Computed values

crystal & system & theory & remark & result \\
\hline
cluster of 2 Cu atoms on the bare monoclinic WO₃(001) surface & most stable structure located, not reacted with the substrate & r²SCAN+rVV10 & this method missed its lab check & cluster binding energy per atom vs. separated adatoms on the surface (positive = bound) -0.38 eV; ΔE for detaching one adatom to infinite separation on the surface -0.77 eV; energy per atom relative to the bulk metal 1.02 eV; binding energy per atom relative to free atoms (positive = bound) 3.11 eV \\
gas-phase protolysis Rh(MeCp)(chd) + HI → Rh(chd)I + MeCpH & MeCpH: 1-methylcyclopentadiene, chd: 1,3-cyclohexadiene & r²SCAN-D4//ωB97X-D3(BJ) & the same calculation in ωB97M-V missed its lab check on activation energies; the saddle lies below the separated products & H(TS) − H(separated reactants) at 298 K on the singlet (S = 0) surface 27.4 kJ/mol \\